First-principles data

SrMgGa4 in P6/mmm, hexagonal was studied in G₀W₀@r²SCAN, where its G0W0 quasiparticle lifetime of electrons 2 eV above the Fermi level equals 8.8 fs, its inelastic mean free path (IMFP) of 2 eV electrons from G₀W₀ equals 8.1 nm, its inelastic mean free path (IMFP) of 5 eV electrons from G₀W₀ equals 1.7 nm, its G0W0 hole lifetime at 2 eV equals 7.0 fs and its G0W0 hole inelastic mean free path at 2 eV equals 4.6 nm. Within r2SCAN meta-GGA, PmMg(210) in Pm-3m, cubic is found to have a work function φ of 3.12 eV.